Simulation summary

formula  symmetry  case  functional  result
rock salt scandium phosphide  Fm-3m  Y-for-Sc substitution (YSc), 1 out of 16  HSE06  computed gap between filled and empty levels 0.000 eV
dimolybdenum nitride  R-3m  -  PBEsol  density of states within about 0.2 eV of the Fermi level 0.555 states/eV per atom; mean Fermi velocity 4.209 10⁵ m/s
Ga2PAs  P3m1  Se-for-P substitution (SeP), 1 out of 9  PBE  lattice constant a 4.006 Å; lattice constant c 6.531 Å; mean distance from the doped site to its 4 nearest neighbours 2.592 Å; change in volume per atom 2.077 %
MgCdZnTe3  P6_3mc  -  MACE-MPA-0+D3(BJ) (machine-learned potential)  formation energy -0.50 eV/atom